## YSeS (space group Pmmm), 1 + 1 superlattice
revTPSS results
median energy of the optical transitions: 4.872 eV

## S4SnZr (space group C2/m)
BEEF-vdW results
median energy of the optical transitions: 4.194 eV

## FPSrZn (space group P4/nmm)
DD-r²SCANH results
median energy of the optical transitions: 5.870 eV

## AgSeTl (space group P4/nmm)
rev-vdW-DF2 results
median energy of the optical transitions: 2.316 eV

## InAl2NP2 (space group P3m1)
revTPSS results
median energy of the optical transitions: 4.672 eV

## Mg3Se4Zn (space group P-43m)
HSE06 results
median energy of the optical transitions: 7.088 eV

## Al2SSe2 (space group I41md)
HSE06 results
median energy of the optical transitions: 7.435 eV

## lead diselenide (space group Pnnm)
r²SCAN results
median energy of the optical transitions: 3.329 eV

## GaPO4 (space group I-4)
DSH results
median energy of the optical transitions: 17.82 eV

## CdCsS3Sc (space group Cmcm)
WC results
median energy of the optical transitions: 5.068 eV

## BaO6PbTi2 (space group P4mm), 2/2 superlattice
r²SCAN results
median energy of the optical transitions: 6.326 eV

## ZrCuSiAs-type LaZnAsO (space group P4/nmm)
r²SCAN results
median energy of the optical transitions: 4.316 eV

## Cs3Rb3TeSe5 (space group P31m), 1 + 1 superlattice
N12-SX results
median energy of the optical transitions: 6.832 eV

## indium monoselenide (space group Pnnm)
r²SCANh results
median energy of the optical transitions: 4.373 eV

## AuC4CuRb2 (space group P4/mmm), 2/2 superlattice
HSE06+BSE results
remark: doubtful: differences from other cells or methods may come from unequal k-meshes, smearings or other settings
median energy of the optical transitions: 3.758 eV

## As2Mg2Zn (space group P3m1)
LDA results
median energy of the optical transitions: 3.215 eV

## lanthanum sulfide (space group P21/m)
GW (G0W0 from r²SCAN) results
median energy of the optical transitions: 6.343 eV